Simulation summary

Formula  Case  Functional  Remark  sum of the two in-plane components of the infrared intensity per cell [km/mol]
(101) surface of α-cristobalite SiO₂ with 4.9 Q³ silanols/nm²  band of the bend of OH bonded to Si (mixed with the Si-O stretch of OH bonded to Si; motion of the slab's own bonds; 2 modes per cell) at the reacting site before the step O-H* + HfBr4 → O-HfBr3* + HBr, lateral cell size 1.6 nm²  GGA-PBEsol  not checked against measurements; rough, from few k-points  210